DFT results

| crystal | space group | case | method | remark | result | lab value |
|---|---|---|---|---|---|---|
| Ag2Pd3O9 | Cmmm | - | r2SCAN | - | enthalpy of formation -0.23 eV/atom | - |
| GaGe4As | P3m1 | - | r²SCAN+rVV10 | - | enthalpy of formation -0.12 eV/atom | - |
| NdNiSb2 | P4/nmm | (101) surface, no spin | r2SCAN | - | work function 4.45 eV | - |
| TmIrTe | F-43m | - | HSE06 | 4f levels left out | calculated energy band gap 0.00 eV | - |
| LiBe2AlGe4S8Cl8 | C2 | - | r2SCAN | - | κph,a (300 K, r2SCAN BTE) 0.70 W/(m K); lattice thermal conductivity along the b axis at 300 K (BTE, r2SCAN) 0.49 W/(m K); κL along c at 300 K (r2SCAN-BTE) 0.69 W/(m K); r2SCAN BTE mean free path Λ50 at 50% thermal conductivity accumulation at 300 K 20.5 nm; mean κ_lat at 300 K with no phonon–isotope scattering (r2SCAN phonon BTE) 0.64 W/(m K); τ_4ph⁻¹/τ_tot⁻¹ for heat-carrying modes (r2SCAN-BTE, T = 300 K) 18.0 % | - |
| AgCuHgSnTe4 | I-4 | temperature: 300 | scattering in proportion to the density of states in r²SCAN with spin-orbit coupling | - | Seebeck coefficient α (no doping, 300 K, 1/τ ∝ DOS) -56 μV/K | - |
| Cd3Ga2Si2As2P2S4 | Pc | - | r2SCAN | - | volume 22.9 Å³/atom | - |
| NaLi2BaYCd2Sb4 | P21/m | element: Li, temperature: 600, vacancies: 2 | PET-MAD, by classical dynamics | - | log10 of the Li tracer diffusion coefficient (or its upper bound) at 600 K with 2% Li vacancies, from MD with a universal interatomic potential -6.26 cm²/s; log₁₀ Li-ion conductivity (or upper bound) at 600 K with 2% Li vacancies from MD with a universal interatomic potential -1.82 S/cm | - |
| ScCoAl2 | Cmcm | - | r2SCAN | - | bulk modulus 114 GPa | - |
| TaFe2Ru9Ga2Al4 | C2/m | double counting: fixed, bands: r2scan, kelvin: 600 | r²SCAN+DMFT at 600 K with a fixed double counting, paramagnetic, with an assumed rate for phonons | - | DMFT resistivity at 600 K 196 uOhm cm | - |
| ZrTiN2 | R-3m | - | PBEsol | - | phonon contribution to the resistivity at T = 300 K along the best-conducting axis 14.69 uOhm cm; ratio of the resistivity along the least conductive direction to that along the most conductive 1.09; electron-phonon resistivity at 77 K in the Ziman approximation 1.21 uOhm cm; temperature coefficient of the phonon-limited resistivity at 300 K 0.435 % per K; electron mean free time in the Drude model at 300 K 5.5 fs; PBEsol plasma energy 7.59 eV | - |
| Sr5Cu6O14 | P-1 | temperature: 300 | Boltzmann equation in PET-MAD, on a structure that the potential relaxed and DFT didn't | - | coherence fraction κC/κL at 300 K (MLIP, BTE) 17.53 %; four-phonon scattering rate normalized to the total rate for heat-carrying phonons at 300 K (BTE with MLP force constants) 8.0 %; phonon mean free path at which the normalized cumulative κL reaches 0.5 (BTE with an MLFF, T = 300 K) 15.8 nm; κL along a at 300 K (MLIP, BTE) 2.52 W/(m K); κL along b at 300 K (BTE, MLIP) 1.43 W/(m K); c-axis κ_lat at 300 K from Boltzmann transport with a machine-learned force field 2.18 W/(m K) | - |
| YB2C2 | I4/mcm | (001) surface plane | r2SCAN | - | work function 3.31 eV | - |
| Na2GeS3 | Cmc21 | - | r2SCAN | - | crystal density 2.39 g/cm³; energy above the convex hull of competing phases 24 meV atom⁻¹; E_coh per atom 3.45 eV/atom | Na2GeS3 (monoclinic, P21/c): density = 2.6 g/cm³ (calculated from lattice parameters, X-ray) |
| ZnNb4Se8 | F-43m | - | r²SCAN+rVV10 | - | modulus of elasticity in shear 40 GPa; Young's modulus 103 GPa | - |
| TiNb2C3 | I4/mmm | - | r2SCAN | - | magnetic moment per atom 0.00 Bohr magnetons per atom | - |